DFT results

bare, unpassivated (10-10) GaN, surface Ga atom (bonded to 4 N, and to Al of the adsorbate; 1.2 Å below the adsorbate-free surface's top heavy atom) beside intact adsorbed AlCl3, coverage 1.01 per nm² by r²SCAN on r²SCAN+rVV10 geometries (remark: at best metastable, as a reacted form is lower) → Bader charge of Ga (ground state) 1.54 e, Bader charge of Ga (with the core hole, counting its charge) 1.86 e